Within r2SCAN+U, sodium titanium tantalum oxide (NaTiTaO₅) [C2/c, No. 15] is found to have a density of 5.10 g/cm³ and an energy above competing phases of 47 meV/atom.

Y3Ge4 [Cmcm] (no spin) was studied in PBE, where its density equals 5.91 g/cm³, its cohesive energy equals 4.74 eV/atom and its states at Fermi level equals 0.33 per eV per atom.

Within r2SCAN+rVV10, cesium zinc phosphide (CsZn₄P₃) [P4/mmm, No. 123] is found to have a density of 4.82 g/cm³, an energy above competing phases of -50 meV/atom and a cohesive energy of 2.69 eV/atom.

Co₄As₉Te₃ [R3, No. 146] was studied in PBE, where its density equals 6.85 g/cm³, its cohesive energy equals 3.55 eV/atom and its states at Fermi level equals 0.72 per eV per atom.

NbSeBr3 [C2/c] was studied in r2SCAN+rVV10, where its density equals 4.78 g/cm³, its energy above competing phases equals 6 meV/atom and its cohesive energy equals 3.76 eV/atom.

Within r2SCAN, barium gallium oxide (BaGa₂O₄) [I-4, No. 82] is found to have a density of 4.88 g/cm³, an energy above competing phases of 62 meV/atom and a cohesive energy of 5.08 eV/atom.

iron fluoride (Fe₂F₇) [P2₁, No. 4] was studied in r2SCAN+U, where its density equals 3.56 g/cm³ and its energy above competing phases equals 68 meV/atom.

Within r2SCAN+rVV10, PtPoO4 [P21/c] is found to have a density of 10.82 g/cm³, an energy above competing phases of 20 meV/atom and a cohesive energy of 4.22 eV/atom.

Cu₂VO₃(PO₄) [Cm, No. 8] was studied in PBEsol, where its density equals 3.96 g/cm³.

In the lab, Be2B (Fm-3m) shows a density of 1.89 g/cm³ (cubic). Within r2SCAN, antifluorite Be₂B is found to have a density of 2.01 g/cm³, an energy above competing phases of 106 meV/atom, a cohesive energy of 4.54 eV/atom and a states at Fermi level of 0.24 per eV per atom.

intermetallic Hf₉Mo₃Re₂ [P6₃/mmc, No. 194] was studied in r2SCAN, where its density equals 13.56 g/cm³, its energy above competing phases equals 58 meV/atom, its cohesive energy equals 6.50 eV/atom and its states at Fermi level equals 0.85 per eV per atom.

thallium copper beryllium chloride (Tl₂CuBeCl₆) [P-1, No. 2] was studied in r2SCAN+rVV10, where its density equals 4.72 g/cm³, its energy above competing phases equals 11 meV/atom and its cohesive energy equals 3.32 eV/atom.

copper cobalt manganese sulfide (Cu₂CoMnS₄) [I-42m, No. 121] was studied in r2SCAN, where its density equals 4.06 g/cm³, its energy above competing phases equals 137 meV/atom, its cohesive energy equals 3.90 eV/atom and its states at Fermi level equals 0.38 per eV per atom.

Within PBE, intermetallic PrPt₃Be [P4mm, No. 99] is found to have a density of 13.87 g/cm³, an energy above competing phases of 31 meV/atom and a states at Fermi level of 0.39 per eV per atom.

Within r2SCAN, intermetallic Pt₄AgHg₃ [I4/mmm, No. 139] is found to have a density of 17.98 g/cm³, an energy above competing phases of 68 meV/atom, a cohesive energy of 3.40 eV/atom and a states at Fermi level of 0.33 per eV per atom.

YO(OH) [Pmn2₁, No. 31] was studied in PBE, where its density equals 4.30 g/cm³, its energy above competing phases equals 20 meV/atom and its cohesive energy equals 5.80 eV/atom.